Crystal & Symmetry & Functional & Energy relative to the P-43m phase [meV/atom] \\
\hline
Ga4C & R-3m & MACE-MPA-0 (machine-learned potential) & -55.77 \\